r2SCAN gives Pb6Se5Te in P3m1 a CBM effective mass of 0.25 m0.
r2SCAN predicts that YAlGa2N4 in I-4 (-0.8% uniaxial strain along [001]) has a CBM effective mass of 0.26 m0.